Computed values

* InGaZnO4 (amorphous, quench rate = 3 K/ps), In atom (bonded to 6 O; to 5 O without the defect; 2.69 Å from the defect) at interstitial H (charge +1; as a hydroxyl; nearest metals Zn at 2.4 Å, In at 2.7 Å, Zn at 2.9 Å, Ga at 3.0 Å and Zn at 3.0 Å): HSE06 on r2SCAN geometries (remark: such values missed their lab check, which had only other elements; a learned potential made the glass; includes a lasting rearrangement of the glass) C_Q(¹¹⁵In) 208 MHz